DFT results

With r2SCAN on HSE06 geometries, we obtain for a Mg-on-B substitution (Mg_B) in h-boron nitride (P6_3/mmc) (at the measured lattice, charge +1, spin 1, about C3v symmetry, nucleus: B with 3 N at 1.43 to 1.45 Å, 1.43 Å from the atom with the most spin, mean of 6 alike) a ¹¹B quadrupolar coupling constant C_Q of 3.73 MHz and a Voronoi spin population of the atom of 0.003 electrons.